Calculated properties

TASK run on Sn replacing In near the interface of an amorphous Al2O3 layer on amorphous In3GaZn2O8, z = 2.4 Å into amorphous In3GaZn2O8, with z = 0 at interface 1 (remark: one site in one model; shallow levels aren't counted) finished: stable charge across the gap of amorphous In3GaZn2O8 = 1 e